Computed values

Compound, Symmetry, System, Functional, Remark, Result
VTaO4, I-4m2, "Ti substituting for V, 1 in 5", HSE06, -, density of states within about 0.4 eV of the Fermi level 0.084 states/eV per atom; spin polarisation near the Fermi level 54.64 %; net spin moment of the cell 8.642 μB; largest spin moment on one atom 1.757 μB
cubic Co21Ga2B6, Fm-3m, "point defect C_B, on 1 of 6 sublattice sites", HISS, "doubtful: the cells may be in different spin or electronic states, so their differences needn't come from the stated change", density of states within about 0.4 eV of the Fermi level 0.158 states/eV per atom; spin polarisation near the Fermi level 5.88 %; net spin moment of the cell 34.94 μB; largest spin moment on one atom 2.068 μB
Sr3ZrAl2O9, P-3m1, "neutral Al vacancy, 45-atom cell", r2SCAN+rVV10, -, density of states within about 0.4 eV of the Fermi level 0.696 states/eV per atom
tetragonal WRu3Ge2, P4/mmm, -, PBEsol, -, density of states within about 0.4 eV of the Fermi level 0.497 states/eV per atom